## Mn2Ga3 [P-3m1], -1.2% biaxial strain in the (0001) plane
DFT-PBEsol results
unit-cell edge length a: 4.043 Å
lattice parameter c: 4.947 Å
crystal density: 7.566 g/cm³
average nearest-neighbor distance ⟨dNN⟩: 2.421 Å
distance from gallium to the closest atom in its first coordination shell: 2.403 Å
largest Ga–ligand distance in the first coordination shell: 2.995 Å

## LaYIn2O6 [P4/mmm, #123]
vdW-DF-cx results
remark: doubtful
hole effective mass (harmonic mean over directions): 0.647 m₀

## HfZrNiCo [F-43m, #216], in the HfZrRuCo lattice
r2SCAN+rVV10 results
density of electronic states g(E) within roughly 0.2 eV on either side of the Fermi level: 0.734 states/eV per atom
average Fermi velocity: 3.631 10⁵ m/s
spin polarization near EF: 7.43 %
largest atomic spin magnetic moment: 1.468 Bohr magnetons

## ZrTiV3Fe [R3m, #160]
DFT-PBEsol results
density of electronic states g(E) within roughly 0.2 eV on either side of the Fermi level: 0.939 states/eV per atom